First-principles data

rSCAN predicts that FeIn2 [Fmmm] has a calculated band gap of 0.00 eV.

PBE gives monoclinic BiVTe4 [No. 12] a calculated band gap of 0.00 eV.

rSCAN gives hexagonal ScNbN2Br2 [No. 187] a calculated band gap of 0.00 eV.

PBEsol0 predicts that SiSn [F-43m] has a calculated band gap of 1.73 eV.

HSE06 gives Sc3InGa2N6 [C2] a calculated band gap of 2.83 eV.

PBEsol gives rhombohedral NaAuC2N2 [No. 148] (-0.5% biaxial strain in the (0001) plane) a calculated band gap of 1.16 eV.

RPBE predicts that orthorhombic ordered Sn0.5Ge0.5 [No. 69] (+1.5% shear strain between [010] and [100]) has a calculated band gap of 0.00 eV.

PBEsol predicts that WMo4 [Fmmm] (+5.4% shear strain between [001] and [010]) has a calculated band gap of 0.00 eV.